reaction Zr(CH3CH(CH2)CH3)CpCl2* → ZrCpCl2* + CH3CH(CH2)CH3* on Al-terminated D023-ZrAl3(110)
functional: rev-vdW-DF2
remark: the barrier may be too low, as DFT didn't follow the whole path
transition-state Zr–C bond length for the bond being broken: 3.13 Å
TS imaginary mode frequency with a frozen slab (absolute value): 27 1/cm
Bader charge on the adsorbate in the transition state (net): -1.20 e
change in forward activation energy on including zero-point energy: -0.01 eV